{"formula": "AlN (aluminium nitride)", "case": "(Be_Al + Mg_Al) complex, charge -1, spin 1/2, about Cs symmetry, nucleus: N with 4 Al at 1.88 to 1.90 Å, 2.92 Å from the atom with the most spin, mean of 2 alike", "xc": "PBEsol on HSE06 geometries", "a_iso(¹⁴N) [MHz]": 0.99, "dipolar hyperfine coupling T of ¹⁴N (A∥ = A_iso + 2T) [MHz]": 1.97, "Voronoi spin population of the atom [electrons]": 0.036}
{"formula": "c-boron nitride", "case": "(C_B + C_N) complex, charge +1, spin 1/2, about Cs symmetry, nucleus: N with 4 B at 1.55 to 1.59 Å, 2.52 Å from the atom with the most spin, mean of 2 alike", "xc": "HSE06", "a_iso(¹⁴N) [MHz]": 5.42, "dipolar hyperfine coupling T of ¹⁴N (A∥ = A_iso + 2T) [MHz]": 3.61, "¹⁴N nuclear quadrupole coupling constant [MHz]": 0.45, "EFG asymmetry parameter η": 0.18, "Voronoi spin population of the atom [electrons]": 0.057, "s-projected spin magnetization within the atom's PAW sphere [electrons]": 0.003}